First-principles data

| formula | case | theory | remark | stable charge with the Fermi level at the VBM of orthorhombic Hf0.5Zr0.5O2 [e] | stable charge with the Fermi level at the CBM of orthorhombic Hf0.5Zr0.5O2 [e] |
|---|---|---|---|---|---|
| interstitial H near the interface of orthorhombic Hf0.5Zr0.5O2(100) on amorphous Al2O3 | 2.1 Å into the amorphous Al2O3 from interface 2, bonded to 1 O at charge +1, bonded to 1 Al at charge -1 | TASK | one site in one model; shallow levels aren't counted | 1 | -1 |